{"formula": "NbNiB", "sg": "Cmcm", "case": "r2SCAN structure, axes c < a < b", "xc": "HSE06 hybrid DFT", "average carrier speed at the Fermi level [×10⁵ m/s]": 4.47}
{"formula": "vacuum-separated HfO2 (101) slab containing 7 cation planes and constructed from the nonpolar orthorhombic structure (space group Pbcn)", "case": "indexed on a 4.9 × 5.7 × 5.2 Å cell, bare", "xc": "r2SCAN+rVV10", "remark": "not checked against measurements", "average cation Bader charge in cation layer 7 (counted from the surface with the higher vacuum level) [e]": 2.59}